Calculated properties

a-InGaZnO4 (cooling rate 270 K/ps), O atom (neighbours Ga at 2.01 Å (which has 5 O), In at 2.11 Å (5 O), In at 2.17 Å (6 O); 2.05 Å from the defect) at an O vacancy (charge +2; the missing O was bonded to 3 In and 1 Ga; nearest metals In at 2.0 Å, In at 2.2 Å, Ga at 2.8 Å, In at 2.8 Å and In at 3.5 Å)
functional: r2SCAN with half a core hole
remark: such values missed their lab check; a learned potential made the glass; the structure isn't a minimum in HSE06; includes a lasting rearrangement of the glass
shift of the onset of the O K-edge absorption (relative to the same atom without the defect): -0.80 eV
shift of the centroid of the O K-edge absorption (relative to the same atom without the defect): -0.36 eV

Al(C2H5)3* → Al(C2H5)2* + C2H5* on Cl-precovered, Al-terminated Al3Ti(110) (10.0 Cl/nm²), 1.4 nm² cell
functional: harmonic transition-state theory on r2SCAN+rVV10//rev-vdW-DF2
remark: the same calculation in rev-vdW-DF2 missed its lab check on clean surfaces' barriers; the surface itself rearranges; the layer has a lower arrangement that the search missed; may include a further rebuilding of the surface; no saddle was found on the path; may be too fast, as any rise to the separated fragments isn't counted
log10 of the forward rate constant in s⁻¹ (200 °C): 10.6
log10 of the forward rate constant in s⁻¹ (300 °C): 11.4
log10 of the forward rate constant in s⁻¹ (400 °C): 12.0

ZrB2 [P6/mmm], Pt migration by the vacancy mechanism, on Zr's site, paired with a vacancy of Zr
functional: r²SCAN
remark: this method missed its lab check; may not be converged with the cell's size; an upper bound
activation energy of diffusion at a fixed vacancy concentration: 4.00 eV

alpha-Al2O3 [R-3c, no. 167], Se_O defect, charge +1, spin 1/2, about C2 symmetry, nucleus: Se with 4 Al at 2.18 to 2.33 Å, part of the defect and with the most spin
functional: r2SCAN on HSE06 geometries
remark: this charge is never the stable one
net spin on the atom (in its Voronoi cell): 0.577 electrons

4H-SiC(0001), with one OH on each top Si atom, ordered monolayer of the silanetriol C4H12O3Si (O-H* + R-Si(OH)3 → O-Si(OH)2R* + H2O, R = butyl), 4.07 molecules per nm², 1 per cell
functional: rev-vdW-DF2
remark: this kind of calculation missed its lab check; on the hexagonally stacked one of this polytype's two terraces; such tilts were far too large; the silanes aren't cross-linked
tilt of the tails from the surface normal: 21 degrees

clean Ni(111), ordered monolayer of the carboxylic acid C13H10O2 (R-COOH → RCOO* + ½ H2, R = biphenyl-4-yl), 3.85 molecules per nm², 2 per cell
functional: r2SCAN+rVV10 on rev-vdW-DF2 geometries
remark: not checked against measurements
reaction energy per molecule (from the uncoated surface and the gas, negative if favourable): -1.87 eV
work function of the uncoated surface: 5.04 eV

a shorted capacitor of polar (Pca21) HfO2 (001) between W(110) electrodes, 8 cation planes thick, bcc W strained to fit the film, abrupt single-domain model, polarization counted from cubic fluorite, with 1/2 O removed and 1/2 N added for each outermost cation at its top interface, polarized toward the top interface
functional: RPBE on r2SCAN+rVV10 geometries
remark: not checked against measurements
out-of-plane electric field in the film (negative if it opposes the polarization): -1.7 MV/cm

OsAl [Pm-3m, no. 221], Sc_Os defect
functional: PBEsol on r2SCAN geometries
remark: not checked against measurements
solution energy (against bulk Sc and bulk Os): 0.08 eV

gaseous BCl2(hmds), name: (bis(trimethylsilyl)amino)dichloroborane
functional: ωB97M-V//ωB97X-D3(BJ)
remark: not checked against measurements; the ion is at best metastable; a dipole-bound anion wouldn't show in this basis
adiabatic electron affinity: -0.06 eV

bare wurtzite ZnO(10-10), reaction SiCl4 → SiCl3* + Cl* (dissociative adsorption), 1.34 nm² cell
functional: r2SCAN+rVV10
remark: this method missed its lab check on barriers; no saddle was found; the barrier from the intact adsorbed state is unknown
activation barrier (from the start of the path): 0.00 eV

β-Si3N4 [P63/m], Os on Si's site, charge +2, spin 1, about Cs symmetry, nucleus: Si with 4 N at 1.70 to 1.79 Å, 3.17 Å from the atom with the most spin
functional: DD-PBE0 on HSE06 geometries
remark: the ground state is unsure
net spin on the atom (in its Voronoi cell): 0.005 electrons

SiH2(NEt2)2 adsorbed on Si(100)-(2×1), with one NH2 and one H on each dimer, and every NH2 on the same side of the row, coverage 0.42 per nm², intact
functional: r2SCAN+rVV10
shortest nonbonded distance from adsorbate H to surface H: 2.00 Å

amorphous In2O3 (a-In2O3), In atom (bonded to 5 O; 3.37 Å from the defect) at an O vacancy (charge +2; the missing O was bonded to 3 In; nearest metals In at 2.3 Å, In at 2.4 Å, In at 3.3 Å, In at 3.4 Å and In at 4.0 Å)
functional: r²SCAN
remark: such values missed their lab check, which had only other elements; a learned potential made the glass; includes a lasting rearrangement of the glass
quadrupole coupling C_Q of ¹¹⁵In: 185 MHz
field-gradient asymmetry η: 0.59

hydroxylated monoclinic HfO2(-111) slab carrying 2.3 bridging and 2.3 terminal OH groups per square nanometer, band of the O-H stretch of hydrogen-bonded OH bonded to two Hf (2 modes per cell) at the reacting site before the step O-H* + Si2Cl6 → O-Si(SiCl3)Cl2* + HCl (SiCl3 = trichlorosilyl), 1.3 nm² cell
functional: r2SCAN+rVV10
mean length of the stretching bonds: 0.997 Å
Cartesian force constant between the bond's two atoms (along the bond): 34.0 eV/Å²
hydrogen-bond length from H to O: 1.73 Å

RhH(CO)4 + Br → Rh(CO)4 + HBr abstraction transition state in the gas phase, doublet path
functional: ωB97X-D3(BJ)
Rh-H distance (breaking bond): 1.63 Å
Rh-H Mayer bond order (breaking bond): 0.58
Br-H distance (forming bond): 1.91 Å
Br-H Mayer bond order (forming bond): 0.29

V2N [P-31m, no. 162], rhodium diffusion via vacancies, on V's site, paired with a vacancy of V
functional: optB86b-vdW on r2SCAN geometries
remark: not checked against measurements; activation energies built on it missed their lab check
migration barrier (within the (001) plane): 2.69 eV
upper bound on the migration barrier (in all three dimensions): 2.81 eV
top of the highest hop in which the guest moves (above the lowest guest-vacancy pair): 1.89 eV

the aqueous cleavage of the Ge-Ge bond of Ge(OH)F2-GeH3 (a cluster model of germanium) by HF, 3 further explicit waters, etchant at 1 mol/L, an alternative to the lowest path found, associative path
functional: ωB97M-V/SMD//B3LYP-D4
remark: this method missed its lab check; ωB97M-V's barriers for Ge and SiGe are far above those from measured etch rates
Gibbs energy barrier at 25 °C (largest rise from the reactants or any minimum reached first): 205.7 kJ/mol

clean NiSi(010) (Pnma setting, b the shortest axis), F atom (in F4Ta; bonded to Ta; one of 3 alike) of reacted TaF5 (split into F4Ta (on Si) and F (on Si)), coverage 0.89 per nm²
functional: r2SCAN+rVV10
remark: the thin slab distorts; the surface is metastable, as it has a lower form; other products may be lower
bond length F-Ta: 1.90 Å
height above the adsorbate-free surface's top heavy atom: 2.2 Å

indium zinc oxide (amorphous, 1 In per 5 Zn), Zn atom (bonded to 4 O; 2.57 Å from the defect) at interstitial H (charge +1; as a hydroxyl; nearest metals Zn at 2.4 Å, Zn at 2.6 Å, Zn at 2.6 Å, Zn at 2.8 Å and Zn at 2.9 Å)
functional: HSE06 on r2SCAN geometries
remark: such values missed their lab check; a learned potential made the glass; includes a lasting rearrangement of the glass
quadrupole coupling C_Q of ⁶⁷Zn: -8.8 MHz

one F atom replacing one O atom in amorphous Ga-Zn oxide (Ga:Zn atomic ratio 1:2), at an O site originally bonded to Ga at 1.86 Å, Ga at 1.88 Å, Zn at 1.96 Å
functional: HISS
remark: a learned potential made the glass; not checked against measurements; one site in one model
reaction energy of filling the O vacancy (negative if favourable) (from ½F2, charge 0 when empty and +1 when filled, Fermi level at the conduction band minimum): -4.26 eV
reaction energy of filling the O vacancy (negative if favourable) (from ½F2, charge +2 when empty and +1 when filled, Fermi level at the conduction band minimum): -6.00 eV

Al(CH3CH(CH2)CH3)I adsorbed on Al-terminated D023-ZrAl3(110)
functional: rev-vdW-DF2
remark: this method missed its lab check
formation energy (against Al(s), CH4(g), HI(g) and H2(g)): 0.04 eV

Zn2SnO4 (P4122) with Si on 6.25% of the Zn sites (1.5×10²¹ cm⁻³), periodic array of neutral dopants, site beside 4 O, at the undoped r2SCAN lattice, site symmetry 2, no spin-orbit coupling
functional: HSE06 on r2SCAN geometries
remark: this method missed its lab check; another form is close in energy, and other methods may prefer it
rise of the absorption edge (undoped host with as many electrons in rigid bands): 1.940 eV
optical effective mass (undoped host with as many electrons in rigid bands): 0.567 m_e
unscreened plasma energy (undoped host with as many electrons in rigid bands): 2.74 eV

zinc blende SiGe, Ru_Si defect, an ordered alloy, charge 0, atom: Ge with 1 Ru at 2.37 Å and 3 Si at 2.41 Å, 2.4 Å from the defect
functional: HSE06 ΔSCF on r2SCAN geometries
remark: such values missed their lab check; metastable, as the same atoms form a lower defect; one k-point can split like atoms by about 0.3 eV
core-level Ge 2p binding-energy shift (relative to the perfect crystal): -0.28 eV

C [Fd-3m, no. 227], S_C-S_C associate, charge -1, Cs symmetry, atom: the defect's S, with 6 C and 1 S as neighbours
functional: RPBE at r2SCAN's lattice
single-atom (Einstein) wavenumber (stiffest axis, with all other atoms held): 773 cm-1